First-principles data

crystal, space group, method, E_f [eV/atom]
Rh2ScCa, "P4/mmm, tetragonal", PET-OMat-S (machine-learned potential), -0.66